Calculations on the (001) surface of Pt4Cu5Al (P-1) (11.5 Å film) with EAM (force field) yield a surface formation energy of 2.77 J/m². With DFT-PBEsol, we obtain for the (0001) Ru₃Ta surface (P6₃/mmc) (film thickness 6.5 Å) a surface formation energy of 2.69 J/m². With HISS, we obtain for the (010) Pd₂Ta surface (Immm) (film thickness 9.6 Å) (remark: doubtful: it includes the strain energy of another functional's geometry) a surface formation energy of 2.65 J/m². With DFT-PBEsol, we obtain for the (101̄0) GaNi₂Y surface (R3̄m) (film thickness 11.8 Å) a surface formation energy of 1.75 J/m². Calculations on the (100) θ-Al₂O₃ surface (film thickness 5.7 Å) with MACE-MPA-0 (machine-learned potential) yield a surface formation energy of 0.58 J/m². As measured, Al2O3 (phase not stated) has a mean surface energy of 0.905 J/m² (face). Calculations on the (110) surface of Ir3ZnGa2 (P4/mmm) (8.5 Å film) with TM (remark: doubtful: it includes the strain energy of another functional's geometry) yield a surface formation energy of 2.22 J/m². With SevenNet-l3i5 (machine-learned potential), we obtain for the (110) Ir₅Sc₄Y surface (P4/mmm) (film thickness 9.1 Å) a surface formation energy of 1.14 J/m². Calculations on the (110) Al₂GeTe surface (I4̄2d) (film thickness 19.0 Å) with DFT-r2SCAN yield a surface formation energy of 0.69 J/m². Calculations on the (010) surface of FeCo5Al6 (Cmmm) (18.0 Å film) with r²SCAN-L (remark: doubtful: it includes the strain energy of another functional's geometry) yield a surface formation energy of 2.40 J/m². With PET-MAD-S 1.6 (machine-learned potential), we obtain for the (110) surface of IrSnSe (P21/c) (8.6 Å film) a surface formation energy of 1.23 J/m². With MEAM (force field), we obtain for the (100) Cu₄Pt₅ surface (I4/mmm) (film thickness 4.0 Å) a surface formation energy of 1.56 J/m². Calculations on the (001) AuPtHf₂ surface (P2₁/m) (film thickness 12.6 Å) with DFT-HSE06 (remark: doubtful: it includes the strain energy of another functional's geometry) yield a surface formation energy of 1.74 J/m². With WC, we obtain for the (112̄0) CuPt-ordered InP₀.₅As₀.₅ surface (R3m) (film thickness 8.5 Å) (remark: doubtful: it includes the strain energy of another functional's geometry) a surface formation energy of 0.61 J/m². Calculations on the (001) In₄CuAg₂ surface (C2/m) (film thickness 10.5 Å) with DFT-r2SCAN yield a surface formation energy of 0.67 J/m². With EAM (force field), we obtain for the (100) MoW₆ surface (I4/mmm) (film thickness 4.7 Å) a surface formation energy of 2.92 J/m². Calculations on the (100) surface of Cs4RuO4 (I4/m) (4.3 Å film) with DFT-PBEsol (remark: not the ground state) yield a surface formation energy of 0.32 J/m². Calculations on the (112̄0) Ga₂Cu₃NiHf₂ surface (P3m1) (film thickness 4.1 Å) with DFT-r2SCAN yield a surface formation energy of 1.83 J/m². Calculations on the (110) surface of CoNiCu3 (I4mm) (3.5 Å film) with DFT-PBEsol yield a surface formation energy of 2.20 J/m². Calculations on the (110) CdMg₂N₂ surface (I4/mmm) (film thickness 8.8 Å) with vdW-DF3-opt1 (remark: doubtful: it includes the strain energy of another functional's geometry) yield a surface formation energy of 0.74 J/m². With DFT-r2SCAN, we obtain for the (001) AuCsSe₂S surface (C2/c) (film thickness 3.5 Å) a surface formation energy of 0.12 J/m². Calculations on the (100) Al₃Ca₂ surface (Fdd2) (film thickness 7.6 Å) with PET-MAD-S 1.6 (machine-learned potential) yield a surface formation energy of 0.87 J/m². With DFT-r2SCAN, we obtain for the (101) Rb₂TeAt₆ surface (I4/m) (film thickness 13.5 Å) a surface formation energy of 0.07 J/m². With r²SCAN+SOC, we obtain for the (100) AlIn₂N₂As surface (Imm2) (film thickness 3.7 Å) a surface formation energy of 0.67 J/m². Calculations on the (112̄0) Al₂GaN₂P surface (P3m1) (film thickness 6.7 Å) with r²SCAN+D3(BJ) yield a surface formation energy of 1.03 J/m².